At the DFT (PBEsol) level, BeMg₂Zn₂Te₅ (R3m, no. 160) shows a unit-cell edge length a of 4.306 Å, a c-axis length of 53.69 Å, a density of 4.776 g cm⁻³, a mean NN distance of 2.610 Å, a shortest Te–X distance (X in the first shell) of 2.423 Å and a d_max from Te to its first coordination shell of 2.784 Å.

At the DFT (r2SCAN) level, Li₂TlRhO₄ (P2/m, no. 10) shows a me* of 0.69 m₀.

At the PBEsol on HSE06 bands with spin–orbit coupling level, Zn2SeTe (R3m) shows an electron mobility (directional average, 300 K) of 764.5 cm2/V·s, a μe in the basal plane at 300 K of 748.2 cm2/V·s, a 300 K electron mobility along the crystallographic c-axis of 797.0 cm2/V·s, a μh (300 K, directional average) of 170.8 cm2/V·s, a basal-plane hole mobility at 300 K of 233.1 cm2/V·s and a mobility of holes in the c direction at 300 K of 46.02 cm2/V·s.

At the HSE12s level, body-centered cubic gold shows a density of states within about 0.2 eV of the Fermi energy of 0.232 states/eV per atom and a Fermi velocity averaged over the Fermi surface of 17.00 10⁵ m/s.

At the DFT (PBEsol) level, Pd₂AgZn (Fm-3m, no. 225) (at 16 GPa) (remark: without LO-TO splitting) shows a highest optical phonon frequency at Γ of 244 cm-1.

According to r²SCAN+SOC, Zr4PdLi (P4/mmm) has a density of states within about 0.2 eV of the Fermi energy of 0.516 states/eV per atom.

At the PET-MAD-S 1.6 (machine-learned potential) level, YZrCu₂ (Amm2, no. 38) (remark: without LO-TO splitting) shows a highest optical phonon frequency at Γ of 192 cm-1.

According to DFT (PBEsol), Cu₅InF₈ (I-4, no. 82) (remark: doubtful) has a mean NN distance of 1.901 Å, a unit-cell edge length a of 7.510 Å, a c-axis length of 6.291 Å and a mean radius of the first coordination shell around the copper site of 2.629 Å.